First-principles data

crystal & case & theory & distance between the W-W neighbours that the load stretches most (at the highest stress) [Å] & radius of the largest void, to the nearest nucleus (at the highest stress) [Å] & largest lateral slip between neighbouring atoms (at the highest stress) [Å] \\
\hline
the Σ3 (111)[1-10] symmetric tilt grain boundary in bcc W & pulled along its normal at 0 K with the lateral lattice held, 30-site bicrystal 4.5 Å across at its narrowest with boundaries 14 Å apart, 520 eV cutoff, strain counted from the clean bicrystal's length & r2SCAN & 3.85 & 2.6 & 0.0 \\